DFT results

inverse perovskite SnLa$_{3}$N by HSE06 => calculated band gap 0.0 eV
TiZrVSe6 [R3] by r2SCAN+rVV10 => density 5.400 g/cm³, mean distance to the nearest neighbour 2.557 Å, lattice constant a 6.224 Å, lattice constant c 18.26 Å, mean distance from the V site to its 6 nearest neighbours 2.543 Å
NbW$_{4}$Ta$_{2}$ [R-3m] by r2SCAN => volume 17 Å³ per atom
L12 Mn$_{3}$Ge by r2SCAN => lowest optical phonon at the zone centre (negative if imaginary) 182.5 cm⁻¹